[ωB97M-V/SMD//B3LYP-D4] Zr–N bond cleavage in ZrF3-NHZr(OH)3 (a cluster model of an oxidized zirconium nitride surface) by HF2⁻ in aqueous solution, 3 extra explicit H2O, [etchant] = 1 M, incoming ligand coordinates to the metal first (remark: this method missed its lab check; another path, with a much lower barrier, may be taken instead; the metal has fewer neighbors than in many solids, so may react far more easily than its film; the metal may hold too few waters; ωB97M-V's barriers on metals are below measured ones; forms with a further bridge, which can be much lower, were left out): gas-phase ΔEel part of the activation Gibbs energy at 25 °C = 103.6 kJ mol⁻¹, ΔΔG‡_solv (continuum model, 25 °C) = -12.0 kJ mol⁻¹, zero-point component ΔE_ZPE of the Gibbs activation energy at 25 °C = -6.1 kJ mol⁻¹, thermal enthalpy component of the free energy barrier at 25 °C = 0.0 kJ mol⁻¹, −TΔS‡ at 25 °C = -1.1 kJ mol⁻¹
[HSE06 hybrid DFT] a-InGaZnO4 at a low density of 5.53 g/cm³, O vacancy (charge +1; the missing O was bonded to 1 In and 2 Ga; nearest metals Ga at 1.7 Å, In at 2.2 Å, Ga at 2.5 Å, Zn at 3.0 Å and Ga at 3.5 Å) (remark: not checked against measurements; a learned potential made the glass; it may ionize in a larger cell): energy relative to the average of the two neighboring charge states (positive if this form is never stable) = 0.67 eV